Computed values

With derived from HSE06, and from the study of self-trapping (r2SCAN+rVV10, with the carrier's self-interaction removed), with any spin-orbit correction, we obtain for orthorhombic ErO(NO3) (Aem2) (remark: 4f levels left out) a calculated band gap, with any spin-orbit shift, less the depth of the self-trapped hole's level of 2.33 eV.
Calculations on Li4TeO5 (P-1) with r2SCAN meta-GGA yield a net moment of 0.00 μB per atom.
With r2SCAN meta-GGA, we obtain for monoclinic BiInO4 (P21/c) a shear modulus of 67 GPa and a Young's modulus of 175 GPa.
With a search for surface states (r2SCAN), we obtain for CaMgGe2O6 (C2/c) (remark: may differ on a face or cut of like energy) a calculated reach of empty surface states into the gap of 0.00 eV, a calculated reach of filled surface states into the gap of 0.31 eV and a calculated part of the gap that surface states fill of 0.31 eV.